DFT results

When La$_{2}$Os$_{2}$O$_{11}$ (I4/mmm) is calculated with r2SCAN meta-GGA, the net moment is 0.00 μB/atom. We ran r2SCAN meta-GGA on NaLi$_{2}$TaO$_{4}$ (Pmn2$_{1}$) and found that its energy of formation is -2.60 eV/atom. We ran r2SCAN meta-GGA on KTcO(PO$_{4}$) (Fdd2) and found that its net moment is 0.00 μB/atom. When RbFeTi$_{3}$O$_{8}$ (Cm) is calculated with r2SCAN+U, the net moment is 0.00 μB/atom. When Cs$_{2}$TlF$_{5}$ (Immm) is calculated with r2SCAN meta-GGA, the net moment is 0.00 μB/atom. We ran DFT (PBE) on Ca$_{2}$ReN$_{3}$ (C2/c) (NSP calculation) and found that its density is 4.16 g/cm³ and its cohesive energy is 5.33 eV/atom. When TiCoB$_{4}$ (Cmmm) is calculated with DFT (PBE), the density is 5.11 g/cm³, the energy above competing phases is 128 meV/atom, the cohesive energy is 6.42 eV/atom and the states at Fermi level is 0.46 per eV per atom. When NaSrSb (Pnma) is calculated with DFT (PBE), the theoretical least direct gap is 1.07 eV.